An O atom (neighbours Ga at 1.81 Å (which has 4 O), Zn at 1.94 Å (4 O), In at 2.01 Å (5 O)) in amorphous mixed oxide of indium, gallium and zinc in the atomic proportions 1:4:1 (undefected host, quenched structure no. 3) was studied in HSE06 ΔSCF on r2SCAN geometries (remark: not checked against measurements; a learned potential made the glass), where its core-level O 1s binding-energy shift (relative to its element's mean in the defect-free film) equals -0.51 eV.
V_O with added H near the a-ZrO2/a-SiO2 interface (in the amorphous ZrO2, 0.3 Å away from interface 1) was studied in DFT-HSE06 (remark: one site in one model; not checked against measurements), where its binding energy (positive if bound) relative to a free H atom (charge +1 before and after) equals 4.04 eV and its binding energy (positive if bound) relative to a free H atom (charge 0 before and after) equals 1.95 eV.
The (In_{Zn}–H_{i}) defect complex in wurtzite ZnO (total magnetic moment 1 μB for q = +1 and 0 μB for q = 0, metastable configuration at q = +1) was studied in HISS (remark: one charge is never the lowest (negative U); the pair isn't bound at some charges; such values missed their lab check), where its vertical emission energy if radiative (electron capture at charge +1) equals 0.35 eV, its vertical photoionization energy (electron release from charge 0) equals 2.76 eV, its vertical emission energy if radiative (hole capture at charge 0) equals 0.70 eV and its vertical photoionization energy (hole release from charge +1) equals 3.11 eV.
An O atom (bonded to 2 Ga and 1 Zn at 1.83 to 1.97 Å) (the lower in coupling of 2 such) in amorphous GaZnO_x (Ga/Zn = 5/1) (undefected host, quenched structure no. 7) was studied in DFT-r2SCAN (remark: such values missed their lab check; a learned potential made the glass), where its quadrupole coupling C_Q of ¹⁷O equals 5.40 MHz and its field-gradient asymmetry η equals 0.42.
gaseous LaCl3(py) (name: trichloro(pyridine)lanthanum) was studied in binary-encounter-Bethe (BEB) theory on G0W0 levels//ωB97X-D3(BJ) (remark: not checked against measurements), where its total electron-impact ionization cross section at 100 eV equals 27.6 Å², its total electron-impact ionization cross section at 200 eV equals 21.5 Å², its total electron-impact ionization cross section at 500 eV equals 12.4 Å² and its total electron-impact ionization cross section at 1000 eV equals 7.45 Å².
Within DFT-r2SCAN, W on Hf's site next to interstitial H in monoclinic HfO2 [P21/c] (net spin 2 μB at charge -1 and 1 μB at charge -2, in a metastable form at charge -2) (remark: one charge would lose its carrier to a band; this method missed its lab check) is found to have a transition level above valence band (-1/-2) of 4.73 eV and a transition level below conduction band (-1/-2) of -0.15 eV.
a 5-layer WS2 slab with the stacking sequence AbA BcB AbA CaC AcA (site order: bottom to top, uppercase = anion) was studied in optB86b-vdW (remark: not checked against measurements; this method probably binds layers somewhat too strongly), where its interlayer binding energy (per interface) equals 25.18 meV/Å².
Within DFT-r2SCAN, ruthenium substituting for cobalt at the Σ3 (112)[1-10] symmetric tilt grain boundary in fluorite CoSi2 (A = 1.04 nm² per solute) (remark: not checked against measurements; the fracture surfaces are metastable) is found to have a Rice-Wang change in the work of separation per solute atom (negative if embrittling) (solute left where the cleavage finds it) of 0.51 eV, a change in the work of separation per area (solute left where the cleavage finds it) of 0.08 J/m² and a free-surface segregation energy from a substitutional site in bulk CoSi2 (negative if bound) (solute left where the cleavage finds it) of -0.51 eV.
a short-circuited TiN(111)/Al0.67Sc0.33N(0001)/TiN(111) capacitor with a wurtzite film and Ti-terminated electrodes (8 cation planes thick, ordered alloy with zigzag chains of the rarer cation, rock-salt TiN strained to fit the film, abrupt single-domain model, polarized from bottom to top, with one added H atom in the top electrode, one per 55 Å², neutral cell) was studied in PBEsol with a finer k-mesh on r2SCAN+rVV10 geometries (remark: not checked against measurements; the electrode is strained by up to 5.6%), where its formation energy of the added H (relative to H2 at 0 K, uncorrected) equals 2.53 eV.
Within transition-state theory on rev-vdW-DF2//r2SCAN+rVV10, the reaction OH* + EtOH → OEt* + H2O (surface group's replacement) on amorphous InGaZnO4 with 6.9 OH per nm² (1.16 nm² cell) (remark: not checked against measurements; one patch of a glass that a learned potential made; the barrier may be largely the molecule's release from another site; the products lie above the transition state) is found to have a log10 of the rate of crossing the barrier in s⁻¹ (from the gas at 1 Torr, per free site, 100 °C) of 4.3, a log10 of the rate of crossing the barrier in s⁻¹ (from the gas at 1 Torr, per free site, 200 °C) of 3.4, a log10 of the rate of crossing the barrier in s⁻¹ (from the gas at 1 Torr, per free site, 300 °C) of 2.8, a log10 of the rate of crossing the barrier in s⁻¹ (from the gas at 1 Torr, per free site, 400 °C) of 2.4, a log10 of the rate constant of crossing the barrier in s⁻¹ (from the adsorbed state, 100 °C) of 5.8 and a log10 of the rate constant of crossing the barrier in s⁻¹ (from the adsorbed state, 200 °C) of 7.3.
a single As vacancy near where Al2O3 meets the Ga-terminated (001) face of GaAs (depth 1.7 Å into GaAs from interface 1 (top cation-terminated GaAs(001)/Al2O3 interface), bonded to 4 Ga) was studied in DFT-HSE06 (remark: one site in one model; the defect moves or rebonds away from this site; includes a wider rearrangement of the stack; not converged with the cell's size; this method missed its lab check; includes rebonding), where its mass-weighted displacement ΔQ between the charge states (-1/-3) equals 26.4 amu^½ Å.
interstitial oxygen near the interface between amorphous Al2O3 and the underlying amorphous InGaZn4O7 (5.7 Å into amorphous InGaZn4O7 from interface 1, bonded to 1 Ga + 2 Zn at charge +1 and to 3 Ga at charge -2, EF at the VBM of amorphous InGaZn4O7, vs O2 molecules) was studied in DFT-HSE06 (remark: one site in one model; the defect moves or rebonds away from this site; not checked against measurements), where its formation energy (charge +1) equals -0.19 eV and its formation energy (charge 0) equals 0.94 eV.
the gas-phase protolysis Ta(NH2)2F3 + NH3 → Ta(NH2)3F2 + HF was studied in PW6B95-D3(BJ)//ωB97X-D3(BJ) (remark: the same calculation in ωB97M-V missed its lab check on transition metals' reaction enthalpies), where its reaction enthalpy at 298 K equals 91.6 kJ/mol.
Within LAK on r2SCAN geometries, 4H-SiC:Tl (P63mc, 1.56% of C sites, [Tl] = 7.6×10²⁰ cm⁻³) (charge-neutral periodic doping, hexagonal site bonded to 4 silicon atoms, cell fixed to the undoped r2SCAN lattice, dopant site symmetry 3m, no spin-orbit interaction) (remark: not checked against measurements; another form is close in energy, and other methods may prefer it) is found to have a share of the conduction band edge on Tl of 2.6 % and a spin splitting of the conduction band edge (minority minus majority) of 0.012 eV.
The (Mg_{Al}–Vac_{O}) defect complex in theta-Al2O3 (charge 0, spin 1/2, on the O site with 3 Al at a mean 1.83 Å and the Al site with 6 O at a mean 1.93 Å, about C1 symmetry, nucleus: O with 3 Al at 1.77 to 1.85 Å, 3.42 Å from the atom with the most spin) was studied in r2SCAN on HSE06 geometries (remark: this charge is never the stable one), where its quadrupole coupling eQVzz/h of ¹⁷O equals 4.13 MHz and its net spin on the atom (in its Voronoi cell) equals 0.026 electrons.
Within HSE06 on r2SCAN+rVV10 geometries, monoclinic (P21/c) Hf0.5Zr0.5O2 with La on 3.12% of the cation sites and F on 1.56% of the anion sites (stress-free, one quasi-random Zr16Hf15LaO63F cell) (remark: not checked against measurements) is found to have a highest filled level relative to the polar Pca21 phase's (aligned at the anions) of 0.02 eV and a lowest empty level relative to the polar Pca21 phase's (aligned at the anions) of -0.25 eV.